NaSrAgC4 [I4mm] was studied in r²SCAN, where its net magnetization equals 0.00 Bohr magnetons per atom.
Within r²SCAN, SrTiO3 [R3m] is found to have a net magnetization of 0.00 Bohr magnetons per atom.
Rb2Zn3TeS3 [P2_1/c] was studied in HSEsol, where its net magnetization equals 0.00 Bohr magnetons per atom.
Within r²SCAN+U, NaNiF5 [C2/c] is found to have a net magnetization of 0.00 Bohr magnetons per atom.